Computed values

crystal, space group, method, Bi s-orbital contribution to the top of the valence band [%]
Bi2Se3, P212121, r2SCAN+rVV10, 8